Calculated properties

Crystal & Space group & System & Theory & Result \\
\hline
orthorhombic Au₆CuCa₃Ge₄ & Imm2 & - & DFT-r2SCAN & formation enthalpy -0.51 eV per atom \\
orthorhombic Bi₂Se₂S & Pnma & - & r2SCAN+D4 & magnetization M 0.00 μB per atom \\
orthorhombic ScAgBr₄ & Cmmm & - & HSEsol & calculated energy gap 2.58 eV \\
triclinic Hf₁₅CaO₃₁ & P1 & (101̄) slab & DFT-r2SCAN & surface energy per unit area 1.36 J/m2 \\
PrMgNi4 & F-43m & - & DFT-r2SCAN & formation enthalpy -0.24 eV per atom \\
cubic HgCaCs₂F₆ & Fm3̄m & - & DFT-HSE06 & calculated direct gap Eg^dir 5.84 eV; calculated band gap in the presence of spin-orbit coupling 5.37 eV \\
tetragonal Tl₂CN₂ & I4/mmm & - & r2SCAN+rVV10 & mean atomic volume 20.0 Å3/atom \\
orthorhombic Rh₃LiO₆ & Pnnm & - & DFT-r2SCAN & shear elastic modulus 107 GPa; tensile modulus 277 GPa \\
Mg2Au3TaO6 & C2/m & - & DFT-HSE06 & calculated direct gap Eg^dir 2.18 eV; ρ 9.79 g/cm³ \\
monoclinic BeSiO₃ & Cc & - & DFT-r2SCAN & formation enthalpy -2.92 eV per atom \\
cubic AlIrW & F4̄3m & (311) slab & DFT-r2SCAN & surface energy per unit area 2.64 J/m2 \\
monoclinic Al₁₉Zn₂₀Sb₃As₂₀S₁₈ & Cm & (001) slab & DFT-r2SCAN & surface energy per unit area 0.75 J/m2 \\
Cs24Sn7As2Te22Se & P1 & no spin & HSEsol & calculated energy gap 1.13 eV \\
tetragonal GaZnBa₂AsO₃ & P4/nmm & - & HSE06+D3 & calculated direct gap Eg^dir 0.77 eV; calculated band gap in the presence of spin-orbit coupling 0.65 eV; ρ 6.63 g/cm³; formation energy ΔEcp relative to the most competing phases 3 meV per atom \\
hexagonal WTi₂C₃ & P6₃/mmc & no spin & DFT-r2SCAN & mean atomic volume 10.4 Å3/atom \\
monoclinic Bi₂Ge₂O₇ & C2/m & (110) slab & DFT-r2SCAN & surface energy per unit area 0.49 J/m2 \\